Simulation summary

Crystal & Symmetry & Case & Method & Cleavage energy [J/m²] \\
\hline
Bi$_{2}$SbAsSeTe$_{5}$ & Pm & freestanding sheet, 2-layer-thick film & PET-MAD-S 1.6+D3(BJ) (machine-learned potential) & 0.36 \\
NbWS2Se2 & Cm & sheet, 2 layers & optB88-vdW & 0.49 \\
Sc$_{2}$Te$_{3}$ (scandium(III) telluride) & R$\bar{3}$m & freestanding sheet, number of layers: 1 & DFT-LDA & 0.25 \\
2H-WSSe & - & freestanding sheet, 2-layer-thick film & PBE+D3(BJ) & 0.64 \\